Calculated properties

Calculations on a Cl atom (in Cl3Hf; bonded to Hf) of the adsorbed product of the step O-H* + HfCl4 → O-HfCl3* + HCl on hydroxylated wurtzite ZnO(0001) with a bridging OH density of 5.6 × 10¹⁴ cm⁻² (surface coverage 0.92 nm⁻²) with HSE06 ΔSCF on r2SCAN+rVV10 geometries (remark: not checked against measurements; the slab has an unscreened polarization field; the product may have lower forms) yield a chemical shift ΔEb of the chlorine 2p3/2 binding energy relative to chlorine bonded to hafnium in HfCl4 vapour of -4.33 eV.
With r2SCAN+rVV10, we obtain for B3-type GaN with Sc at 50% cation-site occupancy (stress-free, Ga24Sc24N48 SQS supercell, one configuration) a lattice parameter a of 4.677 angstrom.
Calculations on the band of the symmetric Ge-H stretch of GeH3 bonded to Si (one mode per cell) at the reacting site after the step GeH4(g) → GeH3* + H* (at two bonded surface atoms (bare Si and bare Si)) on otherwise H-covered Si(110) (1.3 nm² cell) with GGA-PBEsol (remark: not checked against measurements; the product may have lower forms) yield an infrared intensity per cell for polarization perpendicular to the surface of 34 km/mol.
With r2SCAN molecular dynamics, we obtain for the recoil ejection of Al from the surface of clean (111) surface of aluminum (E_recoil = 4.55 eV, directed along the outward normal, on the topmost Al (9 Al–Al bonds to the slab), A_cell = 0.83 nm², T = 0 K, single run) an out-of-plane kinetic energy of the aluminum atom at 9.26 fs of 4.30 eV, an out-of-plane kinetic energy of the aluminum atom at 19.23 fs of 3.83 eV, an out-of-plane kinetic energy of the aluminum atom at 28.04 fs of 3.39 eV, an out-of-plane kinetic energy of the aluminum atom at 39.44 fs of 2.80 eV, an out-of-plane kinetic energy of the aluminum atom at 52.13 fs of 2.17 eV and an out-of-plane kinetic energy of the aluminum atom at 64.18 fs of 1.64 eV.
With r2SCAN-D4//ωB97X-D3(BJ), we obtain for the InI + Cl channel of gas-phase InClI dissociation (remark: not checked against measurements) a BDE at 0 K of 2.21 eV.
With r2SCAN+rVV10, we obtain for the reaction N-H* + SiMe2(nBu)(NMe2) → N-SiMe2(nBu)* + HNMe2 (SiMe2(nBu)(NMe2) = butyl(dimethylamino)dimethylsilane) on amorphous Si3N4 with 4.3 NH2 and 4.3 NH per nm² (2.33 nm² cell) (remark: its edge-sharing tetrahedra may be unusually reactive; one patch of a glass that a learned potential made; the slab has a lower form) a Si–N bond length of the newly formed bond in the product of 1.74 angstrom.
Calculations on the aqueous GeH2(GeH3)–H + F⁻ reaction (Ge–H scission, cluster model of germanium) (3 additional explicit water molecules, 1 M etchant, direct pathway without adduct formation) with ωB97M-V/C-PCM//B3LYP-D4 (remark: this method missed its lab check) yield a G(reactant complex) − G(separated reactants) at 25 °C of 44.5 kJ mol⁻¹, a free energy change at 25 °C from the separate reactants to the transition state for Ge-F bond making, Ge-H bond breaking and H transfer of 174.5 kJ mol⁻¹ and a ΔGPC relative to isolated reactants (T = 25 °C) of 51.8 kJ mol⁻¹.
With harmonic transition-state theory on r2SCAN+rVV10//rev-vdW-DF2, we obtain for the reaction CH3CHCHC(CH3)O* → CH3CCHC(CH3)O* + H* on Al-terminated RuAl(100) (remark: the same calculation in rev-vdW-DF2 missed its lab check on barriers) a log10 k_fwd (s⁻¹) at 200 °C of -0.5, a log10 k_fwd (s⁻¹) at 300 °C of 2.0, a log10 k_fwd (s⁻¹) at 400 °C of 3.7, a log₁₀(k_−1/s⁻¹), reverse step, per site with θ = 1 for each reacting adsorbate, T = 300 °C of 11.1 and a log10 of the probability of reaction per surface impingement from the gas at 300 °C of 0.0.
With r²SCAN, we obtain for an O atom (bonded to 2 Ga and 1 Zn; 2.78 Å from the defect) at an O vacancy holding one H (charge -1; as H on metal; the missing O was bonded to 1 In, 2 Ga and 1 Zn; nearest metals Ga at 1.8 Å, In at 2.5 Å, Ga at 2.5 Å, Zn at 2.7 Å and Zn at 2.9 Å) in underdense amorphous InGaZnO4 of density 5.53 g/cm³ (remark: such values missed their lab check; a learned potential made the glass; it may ionize in a larger cell; metals trap two of the electrons, and in HSE06 such forms are almost never as stable as charge +1; includes a lasting rearrangement of the glass) a C_Q (e²qQ/h) of ¹⁷O of 5.02 MHz and a ηQ of 0.81.
Calculations on gaseous MoH4⁻ (quartet, anion of: molybdenum tetrahydride) with ωB97X-D3(BJ) yield a Hirshfeld partial charge on molybdenum of 0.00 e, a net charge on each H atom from Hirshfeld population analysis of -0.25 e, a spin population (Hirshfeld) of the molybdenum atom of 2.86 and a Hirshfeld spin population on each H atom of 0.04.
With optB88-vdW//rev-vdW-DF2, we obtain for cyclo[C(CH3)(SiH3)CHCHCHCH] adsorbed on Sc/Si-terminated ScSi(010) (axes c < a < b) (remark: the same calculation in rev-vdW-DF2 missed its lab check on binding energies; the program warned about an electronic state) a Gibbs adsorption energy within the harmonic approximation at 200 °C and 10 Pa of -0.82 eV, a Gibbs adsorption energy within the harmonic approximation at 300 °C and 10 Pa of -0.53 eV and a Gibbs adsorption energy within the harmonic approximation at 400 °C and 10 Pa of -0.24 eV.
With B2GP-PLYP-D3(BJ)//ωB97X-D3(BJ), we obtain for the gas-phase dissociative ionization e⁻ + MoO → Mo⁺ + O + 2 e⁻ (remark: not checked against measurements) a thermochemical threshold at 0 K of 12.43 eV.